DFT results

HSE06 hybrid DFT predicts that tetragonal (P42/nmc) Hf0.5Zr0.5O2 with La on 6.25% of the cation sites, Al on 6.25% of the cation sites and compensating vacancies on 3.12% of the O sites (stress-free, one quasi-random Hf14Zr14La2Al2O62 cell) (remark: not checked against measurements; the tetragonal cell is distorted, and is tetragonal only on average) has a shortest edge length of the pseudo-cubic unit cell of 5.115 Å, a middle pseudocubic lattice parameter of 5.124 Å and a longest pseudocubic lattice constant of 5.164 Å.
DFT (PBEsol) predicts that the P21/c monoclinic phase of HfO2 with Gd dopants at 6.25% of cation sites and charge-neutralizing O vacancies at 1.56% of sites (zero external stress, random alloy modelled by one Hf30Gd2O63 SQS) (remark: not checked against measurements) has a shortest edge length of the pseudo-cubic unit cell of 5.137 Å, a middle pseudocubic lattice parameter of 5.188 Å and a longest pseudocubic lattice constant of 5.302 Å.
r2SCAN meta-GGA predicts that magnesium-doped tetragonal Hf0.5Zr0.5O2 (space group P42/nmc) with Mg on 6.25% of its cation sites and compensating vacancies on 3.12% of its O sites (0% biaxial strain relative to the polar phase's (111) plane, lowest-energy orientation for this phase, one Hf15Zr15Mg2O62 SQS cell) (remark: not checked against measurements; the tetragonal cell is distorted, and is tetragonal only on average) has a shortest edge length of the pseudo-cubic unit cell of 5.075 Å, a middle pseudocubic lattice parameter of 5.098 Å and a longest pseudocubic lattice constant of 5.157 Å.
r2SCAN+rVV10 gives monoclinic HfO2 (P21/c) alloyed with Gd and Ta at 6.25% and 6.25% of the metal sites, respectively (zero external stress, random alloy modelled by one Hf28Gd2Ta2O64 SQS) (remark: not checked against measurements) a shortest edge length of the pseudo-cubic unit cell of 5.104 Å, a middle pseudocubic lattice parameter of 5.203 Å and a longest pseudocubic lattice constant of 5.266 Å.
DFT (PBEsol) predicts that antipolar orthorhombic Pbca HfO2 (film constrained in plane to the (001) net of the polar phase, biaxially strained by +3%, in its own energetically favored orientation) (remark: not checked against measurements) has a shortest edge length of the pseudo-cubic unit cell of 4.872 Å, a middle pseudocubic lattice parameter of 5.168 Å and a longest pseudocubic lattice constant of 5.385 Å.
r2SCAN meta-GGA predicts that antipolar o-ZrO2 (Pbca) with 3.12% of cation sites occupied by La and 3.12% by Ta (zero external stress, random alloy modelled by one Zr30LaTaO64 SQS) (remark: not checked against measurements) has a shortest edge length of the pseudo-cubic unit cell of 5.062 Å, a middle pseudocubic lattice parameter of 5.113 Å and a longest pseudocubic lattice constant of 5.278 Å.
r2SCAN meta-GGA predicts that tetragonal (P42/nmc) ZrO2 doped with 3.12 at.% C (cation basis) (zero external stress, random alloy modelled by one Zr31CO64 SQS) (remark: not checked against measurements) has a shortest edge length of the pseudo-cubic unit cell of 5.097 Å, a middle pseudocubic lattice parameter of 5.097 Å and a longest pseudocubic lattice constant of 5.219 Å.
r2SCAN meta-GGA gives oxygen-deficient antipolar Pbca ZrO2 with cation fractions of 12.5% La and 6.25% Ce compensated by vacancies at 3.12% of the oxygen positions (zero external stress, random alloy modelled by one Zr26La4Ce2O62 SQS) (remark: not checked against measurements; the antipolar phase is strongly distorted) a shortest edge length of the pseudo-cubic unit cell of 5.180 Å, a middle pseudocubic lattice parameter of 5.209 Å and a longest pseudocubic lattice constant of 5.301 Å.
DFT (PBEsol) gives Gd,Ge-codoped t-HfO2 (P42/nmc) with 12.5% Gd and 6.25% Ge on the cation sublattice and 3.12% of O sites vacant for charge compensation (zero external stress, random alloy modelled by one Hf26Gd4Ge2O62 SQS) (remark: not checked against measurements; the tetragonal cell is distorted, and is tetragonal only on average) a shortest edge length of the pseudo-cubic unit cell of 5.082 Å, a middle pseudocubic lattice parameter of 5.122 Å and a longest pseudocubic lattice constant of 5.125 Å.
HSE06 hybrid DFT gives titanium-doped Hf0.5Zr0.5O2, monoclinic P21/c polymorph, 18.8% cation-site doping (zero external stress, random alloy modelled by one Hf13Zr13Ti6O64 SQS) (remark: not checked against measurements) a shortest edge length of the pseudo-cubic unit cell of 5.084 Å, a middle pseudocubic lattice parameter of 5.124 Å and a longest pseudocubic lattice constant of 5.294 Å.
DFT-LDA predicts that monoclinic Hf0.5Zr0.5O2 (P21/c) alloyed with Gd and Nb at 12.5% and 12.5% of the metal sites, respectively (zero external stress, random alloy modelled by one Hf12Zr12Gd4Nb4O64 SQS) (remark: not checked against measurements) has a shortest edge length of the pseudo-cubic unit cell of 5.085 Å, a middle pseudocubic lattice parameter of 5.196 Å and a longest pseudocubic lattice constant of 5.232 Å.
r2SCAN+rVV10 gives La,Si-codoped t-ZrO2 (P42/nmc) with 12.5% La and 6.25% Si on the cation sublattice and 3.12% of O sites vacant for charge compensation (zero external stress, random alloy modelled by one Zr26La4Si2O62 SQS) (remark: not checked against measurements; the tetragonal cell is distorted, and is tetragonal only on average) a shortest edge length of the pseudo-cubic unit cell of 5.153 Å, a middle pseudocubic lattice parameter of 5.198 Å and a longest pseudocubic lattice constant of 5.207 Å.
DFT (PBEsol) gives antipolar o-Hf0.5Zr0.5O2 (Pbca) with 12.5% of cation sites occupied by Lu and 12.5% by Ta (zero external stress, random alloy modelled by one Hf12Zr12Lu4Ta4O64 SQS) (remark: not checked against measurements) a shortest edge length of the pseudo-cubic unit cell of 5.008 Å, a middle pseudocubic lattice parameter of 5.067 Å and a longest pseudocubic lattice constant of 5.230 Å.
DFT (PBEsol) gives tetragonal (P42/nmc) Hf0.5Zr0.5O2 doped with 25 at.% Ce (cation basis) (zero external stress, random alloy modelled by one Hf12Zr12Ce8O64 SQS) a shortest edge length of the pseudo-cubic unit cell of 5.146 Å, a middle pseudocubic lattice parameter of 5.155 Å and a longest pseudocubic lattice constant of 5.239 Å.
DFT-LDA gives Pca2₁ ZrO2 with 3.12% Ca on cation sites, compensated by vacancies on 1.56% of O sites (0% biaxial strain relative to the polar phase's (001) plane, lowest-energy orientation for this phase, one Zr31CaO63 SQS cell) (remark: not checked against measurements) a shortest edge length of the pseudo-cubic unit cell of 5.020 Å, a middle pseudocubic lattice parameter of 5.051 Å and a longest pseudocubic lattice constant of 5.214 Å.
r2SCAN+rVV10 predicts that Ca-doped Pbcn HfO2 (3.12 cat.% Ca) with compensating O vacancies on 1.56% of O sites (+3% biaxial strain relative to the polar phase's (111) plane, lowest-energy orientation for this phase, one Hf31CaO63 SQS cell) (remark: not checked against measurements) has a shortest edge length of the pseudo-cubic unit cell of 5.031 Å, a middle pseudocubic lattice parameter of 5.193 Å and a longest pseudocubic lattice constant of 5.536 Å.
DFT-LDA gives monoclinic (P21/c) ZrO2 with Er on 6.25% of the cation sites and compensating vacancies on 1.56% of the O sites (clamped to the polar phase's (001) plane at +2% biaxial strain, in its own lowest orientation, one quasi-random Zr30Er2O63 cell) (remark: not checked against measurements) a shortest edge length of the pseudo-cubic unit cell of 5.131 Å, a middle pseudocubic lattice parameter of 5.133 Å and a longest pseudocubic lattice constant of 5.324 Å.
DFT-LDA predicts that the P21/c monoclinic phase of ZrO2 with Gd dopants at 6.25% of cation sites and charge-neutralizing O vacancies at 1.56% of sites (-2% biaxial strain relative to the polar phase's (001) plane, lowest-energy orientation for this phase, one Zr30Gd2O63 SQS cell) (remark: not checked against measurements) has a shortest edge length of the pseudo-cubic unit cell of 4.942 Å, a middle pseudocubic lattice parameter of 5.111 Å and a longest pseudocubic lattice constant of 5.369 Å.
r2SCAN+rVV10 predicts that vacancy-compensated Y-doped ZrO2 in the antipolar Pbca structure, 6.25% Y on cation sites, 1.56% V_O on O sites (-1% biaxial strain relative to the polar phase's (111) plane, lowest-energy orientation for this phase, one Zr30Y2O63 SQS cell) (remark: not checked against measurements) has a shortest edge length of the pseudo-cubic unit cell of 5.034 Å, a middle pseudocubic lattice parameter of 5.096 Å and a longest pseudocubic lattice constant of 5.252 Å.
HSE06 hybrid DFT gives monoclinic (P21/c) HfO2 with Ca on 6.25% of the cation sites and compensating vacancies on 3.12% of the O sites (stress-free, one quasi-random Hf30Ca2O62 cell) (remark: not checked against measurements) a shortest edge length of the pseudo-cubic unit cell of 5.150 Å, a middle pseudocubic lattice parameter of 5.177 Å and a longest pseudocubic lattice constant of 5.320 Å.
r2SCAN meta-GGA gives vacancy-compensated Ga-doped Hf0.5Zr0.5O2 in the antipolar Pbca structure, 6.25% Ga on cation sites, 1.56% V_O on O sites (-2% biaxial strain relative to the polar phase's (001) plane, lowest-energy orientation for this phase, one Hf15Zr15Ga2O63 SQS cell) (remark: not checked against measurements) a shortest edge length of the pseudo-cubic unit cell of 4.937 Å, a middle pseudocubic lattice parameter of 5.158 Å and a longest pseudocubic lattice constant of 5.238 Å.
DFT-LDA gives t-phase (P42/nmc) Hf0.5Zr0.5O2 with W dopants on 12.5% and compensating vacancies on 6.25% of the cation sublattice (zero external stress, random alloy modelled by one Zr14Hf12W4O64 SQS) (remark: not checked against measurements; the tetragonal cell is distorted, and is tetragonal only on average) a shortest edge length of the pseudo-cubic unit cell of 5.012 Å, a middle pseudocubic lattice parameter of 5.062 Å and a longest pseudocubic lattice constant of 5.099 Å.
r2SCAN meta-GGA predicts that tetragonal (P42/nmc) HfO2 doped with 6.25 at.% Ti (cation basis) (0% biaxial strain relative to the polar phase's (111) plane, lowest-energy orientation for this phase, one Hf30Ti2O64 SQS cell) (remark: not checked against measurements) has a shortest edge length of the pseudo-cubic unit cell of 5.062 Å, a middle pseudocubic lattice parameter of 5.068 Å and a longest pseudocubic lattice constant of 5.235 Å.
r2SCAN meta-GGA predicts that tin-doped Hf0.5Zr0.5O2, monoclinic P21/c polymorph, 6.25% cation-site doping (zero external stress, random alloy modelled by one Hf15Zr15Sn2O64 SQS) (remark: not checked against measurements) has a shortest edge length of the pseudo-cubic unit cell of 5.133 Å, a middle pseudocubic lattice parameter of 5.192 Å and a longest pseudocubic lattice constant of 5.323 Å.
r2SCAN+rVV10 predicts that t-phase HfO2 (P42/nmc) doped with 3.12% Ta (cation-site basis) and 1.56% N (anion-site basis) (zero external stress, random alloy modelled by one Hf31TaO63N SQS) (remark: not checked against measurements; the tetragonal cell is distorted, and is tetragonal only on average) has a shortest edge length of the pseudo-cubic unit cell of 5.051 Å, a middle pseudocubic lattice parameter of 5.079 Å and a longest pseudocubic lattice constant of 5.184 Å.
r2SCAN meta-GGA gives La,Ce-codoped t-Hf0.5Zr0.5O2 (P42/nmc) with 12.5% La and 6.25% Ce on the cation sublattice and 3.12% of O sites vacant for charge compensation (zero external stress, random alloy modelled by one Hf13Zr13La4Ce2O62 SQS) (remark: not checked against measurements; the tetragonal cell is distorted, and is tetragonal only on average) a shortest edge length of the pseudo-cubic unit cell of 5.190 Å, a middle pseudocubic lattice parameter of 5.194 Å and a longest pseudocubic lattice constant of 5.235 Å.
DFT-LDA gives tetragonal (P42/nmc) HfO2 with Pb on 6.25% of the cation sites and compensating vacancies on 3.12% of the O sites (stress-free, one quasi-random Hf30Pb2O62 cell) (remark: not checked against measurements; the tetragonal cell is distorted, and is tetragonal only on average) a shortest edge length of the pseudo-cubic unit cell of 5.056 Å, a middle pseudocubic lattice parameter of 5.064 Å and a longest pseudocubic lattice constant of 5.105 Å.
DFT-LDA predicts that aluminum-doped tetragonal HfO2 (space group P42/nmc) with Al on 6.25% of its cation sites and compensating vacancies on 1.56% of its O sites (+3% biaxial strain relative to the polar phase's (111) plane, lowest-energy orientation for this phase, one Hf30Al2O63 SQS cell) (remark: not checked against measurements; the tetragonal cell is distorted, and is tetragonal only on average) has a shortest edge length of the pseudo-cubic unit cell of 5.028 Å, a middle pseudocubic lattice parameter of 5.038 Å and a longest pseudocubic lattice constant of 5.164 Å.
DFT (PBEsol) gives vacancy-compensated Gd-doped Hf0.5Zr0.5O2 in the antipolar Pbca structure, 18.8% Gd on cation sites, 4.69% V_O on O sites (zero external stress, random alloy modelled by one Hf13Zr13Gd6O61 SQS) (remark: not checked against measurements; the antipolar phase is strongly distorted; a more distorted form of the stress-free antipolar phase is lower) a shortest edge length of the pseudo-cubic unit cell of 5.104 Å, a middle pseudocubic lattice parameter of 5.150 Å and a longest pseudocubic lattice constant of 5.224 Å.
r2SCAN meta-GGA predicts that germanium-doped ZrO2, monoclinic P21/c polymorph, 6.25% cation-site doping (-2% biaxial strain relative to the polar phase's (001) plane, lowest-energy orientation for this phase, one Zr30Ge2O64 SQS cell) (remark: not checked against measurements) has a shortest edge length of the pseudo-cubic unit cell of 4.952 Å, a middle pseudocubic lattice parameter of 5.212 Å and a longest pseudocubic lattice constant of 5.389 Å.
DFT (PBEsol) gives P21/c-phase ZrO2 with 12.5% of the cation sites taken by Y and 6.25% of the anion sites taken by F (zero external stress, random alloy modelled by one Zr28Y4O60F4 SQS) (remark: not checked against measurements) a shortest edge length of the pseudo-cubic unit cell of 5.190 Å, a middle pseudocubic lattice parameter of 5.223 Å and a longest pseudocubic lattice constant of 5.344 Å.
r2SCAN meta-GGA gives co-substituted antipolar Pbca-ZrO2 with Nb at a cation fraction of 3.12% and N at an anion fraction of 1.56% (zero external stress, random alloy modelled by one Zr31NbO63N SQS) (remark: not checked against measurements) a shortest edge length of the pseudo-cubic unit cell of 5.040 Å, a middle pseudocubic lattice parameter of 5.095 Å and a longest pseudocubic lattice constant of 5.268 Å.